Computed values

We ran r²SCAN+rVV10 on a slab model of the orthorhombic Pca21 ZrO2 (111) surface (free-standing, 4 cation layers) (bulk polarization along c, pristine surfaces) (remark: not checked against measurements) and found that its mean bond length of O bound to 2 cations (at the polarization's positive face) is 2.01 Å, its mean Bader charge of O bound to 2 cations (at the polarization's positive face) is -1.27 e, its mean bond length of O bound to 3 cations (at the polarization's positive face) is 2.18 Å, its mean Bader charge of O bound to 3 cations (at the polarization's positive face) is -1.34 e, its mean bond length of O bound to 4 cations (at the polarization's positive face) is 2.23 Å and its mean Bader charge of O bound to 4 cations (at the polarization's positive face) is -1.37 e.
When a free-standing (001) film of 8 cation layers cut from polar orthorhombic (Pca21) Hf0.5Zr0.5O2 (polar axis c, Hf and Zr in alternate planes, 1×2 cell, with 1 × (O²⁻ added on the positive face and O²⁻ taken off on the negative face) per 53 Å² cell) is calculated with r²SCAN+rVV10 (remark: not checked against measurements), the mean bond length of O bound to 2 cations (at the polarization's positive face) is 1.98 Å, the mean Bader charge of O bound to 2 cations (at the polarization's positive face) is -1.27 e, the mean bond length of O bound to 4 cations (at the polarization's positive face) is 2.24 Å and the mean Bader charge of O bound to 4 cations (at the polarization's positive face) is -1.38 e.
When a free-standing (110) film of 12 cation layers cut from anatase (I41/amd) TiO2 (bare) is calculated with r²SCAN+rVV10 (remark: not checked against measurements), the mean bond length of O bound to 2 cations (at the surface) is 1.85 Å, the mean Bader charge of O bound to 2 cations (at the surface) is -1.08 e, the mean bond length of O bound to 3 cations (at the surface) is 1.95 Å and the mean Bader charge of O bound to 3 cations (at the surface) is -1.17 e.
We ran r²SCAN+rVV10 on a free-standing (110) film of 6 cation layers cut from tetragonal (P42/nmc) HfO2 (indexed on a 3.6 × 3.6 × 5.2 Å cell, 1×2 cell, bare, held to its symmetry) (remark: not checked against measurements; keeps its phase only while its symmetry is held) and found that its mean bond length of O bound to 2 cations (at the surface) is 1.97 Å, its mean Bader charge of O bound to 2 cations (at the surface) is -1.23 e, its mean bond length of O bound to 4 cations (at the surface) is 2.24 Å and its mean Bader charge of O bound to 4 cations (at the surface) is -1.37 e.